DFT results

The reaction O-H* + InCp → O-In* + CpH (InCp = (cyclopentadienyl)indium) on a-HfO2 with an OH site density of 6.7 sites/nm² (1.19 nm² supercell) was studied in r²SCAN+rVV10 (remark: not checked against measurements; one patch of a glass that a learned potential made), where its ΔE, separated reactants → adsorbed products equals -0.66 eV, its overall reaction energy, separated reactants to separated products equals -0.19 eV and its energy required to desorb the gaseous product equals 0.48 eV.